PBE predicts that BaN2 (Pa-3) has a net spin moment of 0.0 μB/atom. r²SCAN+rVV10 gives CsLa2Br4Cl (I4/mcm, tetragonal) a net spin moment of 0.0 μB/atom. HSE06 predicts that Al3BO6 (P31m, trigonal) has a calculated electronic band gap of 7.5 eV. r2SCAN predicts that CsSnBr3 (P-1) has a volume per atom of 40 Å^3/atom. HSE06 gives Rb2CuVS4 (Fddd, orthorhombic) a calculated electronic band gap of 1.9 eV. r2SCAN gives rhombohedral barium metatitanate (R3m, rhombohedral) (no spin) a formation energy from the elements of -3.4 eV atom⁻¹. As measured, BaTiO3 (α) has a formation enthalpy of -1651.8 kJ/mol (298 K). r2SCAN predicts that Fe3Ir4Al (Im-3m, cubic) has a net spin moment of 0.0 μB/atom. r²SCAN0 gives Cs2LiYF6 (Fm-3m) a formation energy from the elements of -3.7 eV atom⁻¹.